According to HSE06 hybrid DFT, H_i in amorphous InGaZnO4 (Δμ = 0 relative to ½H2, E_F = CBM, sample 1 with 168 atoms) (remark: a learned potential made the glass; not checked against measurements; includes a lasting rearrangement of the glass) has a formation energy at the most stable site (charge -1, as a hydroxyl beside two trapped electrons) of -0.11 eV.